Computed values

With LAK, we obtain for intermetallic SrCa5Sn10 (Amm2, orthorhombic) (remark: doubtful: it includes the strain energy of another functional's geometry) an energy of mixing from Sr3Sn5 and Ca3Sn5 in the Cmcm structure of 11.73 meV/atom.